- zinc-blende boron monophosphide, substitutional Ti impurity at the B site, q = +1, with off-site relaxation of the titanium atom: HSE06 (remark: from a small supercell, whose images affect the defect strongly) interatomic distance from Ti to each of its 3 nearest P among the neighbours of Ti and of its original site 2.22 Å, longitudinal force constant between Ti and each of the 3 nearest P atoms neighboring it or its starting site 16.8 eV/Å², interatomic distance from Ti to each of its 3 nearest B among the neighbours of Ti and of its original site 2.57 Å, longitudinal force constant between Ti and each of the 3 nearest B atoms neighboring it or its starting site 1.4 eV/Å², titanium–phosphorus separation for the 4th closest P in the combined coordination environment of Ti and its unrelaxed site 2.65 Å, stretching constant k(Ti–P) for the 4th nearest P among atoms neighboring Ti or its starting site 3.3 eV/Å²
- gaseous SnClBr3⁺, doublet, cation of: tribromochlorotin: ωB97X-D3(BJ) max. bond angle Br-Sn-Cl 120 degrees
- bare monoclinic-phase HfO₂ (-111) substrate, surface Hf atom (bonded to 6 O, and to O of the adsorbate; 1.3 Å below the adsorbate-free surface's top heavy atom; one of 2 alike) beside intact adsorbed acetic acid, adsorbed at an areal density of 0.76/nm²: r2SCAN on r2SCAN+rVV10 geometries (remark: at best metastable, as a reacted form is lower) ground-state partial charge on Hf from Bader analysis 2.67 e, Bader charge of Hf with the core hole (hole charge included) 2.80 e, spread of initial-state Hf 4f7/2 binding-energy shifts over like sites (maximum minus minimum) 0.19 eV
- clean (0001) facet of Ru, RuO4 adsorbed on a full inhibitor layer of ethanethiol (bound by EtSH → C2H5S* + ½ H2; 6.3 per nm²), less one molecule per cell,, lateral cell area 1.57 nm², under 10 Pa of gas: transition-state theory on rev-vdW-DF2//r2SCAN+rVV10 (remark: not checked against measurements; its electronic state is in doubt; the inhibitors move aside, over an unknown barrier; with estimated vibrations) common logarithm of the fraction of sites occupied by the intact molecule at equilibrium at 250 °C, disregarding reactions 0.0